Simulation summary

At the r²SCAN level, wurtzite ZnO with 50% Cd on the cation sublattice (0 GPa, Zn₂₄Cd₂₄O₄₈ quasirandom supercell, single configuration, one polar domain) (remark: not checked against measurements; the gap is narrow, which makes responses unsure) shows a stiffness coefficient C11 of 164 GPa, a stiffness coefficient C12 of 113 GPa, a stiffness coefficient C13 of 102 GPa, a stiffness coefficient C33 of 149 GPa and a stiffness coefficient C44 of 26 GPa. According to optB88-vdW//rev-vdW-DF2, AlCpI adsorbed on Al-terminated γ-TiAl(110) (remark: the same calculation in rev-vdW-DF2 missed its lab check) has a formation energy ΔE_f with respect to solid aluminum and gaseous CH₄, HI and H₂ of 2.98 eV.